Calculated properties

Calculations on bis(ethylcyclopentadienyl)ruthenium adsorbed on hydroxylated wurtzite ZnO(0001), with 5.6 bridging OH per nm² (1.08 nm² cell) with r2SCAN+rVV10 (remark: the polar slab has an unscreened field) yield a difference in cell dipole moment, after minus before adsorption (positive if its positive end points outward) of 0.00 e Å, a zero-point energy (ZPE) contribution to the adsorption energy of 0.01 eV and an entropy change upon adsorption within the harmonic approximation, T = 250 °C, p = 1 bar of -187 J/(mol K). With r2SCAN+rVV10, we obtain for the reaction [C2H4S2]H* + Ru(EtCp)2 → [C2H4S2]Ru(EtCp)* + EtCpH (Ru(EtCp)2 = bis(ethylcyclopentadienyl)ruthenium) at a full inhibitor layer of 1,2-ethanedithiol (bound by ethanedithiol → C2H5S2* + ½ H2; 6.1 per nm²), less one molecule per cell, on clean (111) facet of Cu (slab cell with a surface area of 1.48 nm²) (remark: an unconfirmed saddle; the reference layer relaxed to a lower form) a reacting H···C separation at the transition state of 4.27 Å, a reacting Ru···S separation at the transition state of 2.62 Å, a reacting S···H separation at the transition state of 1.35 Å, a minimum reacting Ru-C separation at the transition state among 5 of 2.14 Å and a largest of 5 reacting Ru–C interatomic distances at the saddle point of 2.87 Å.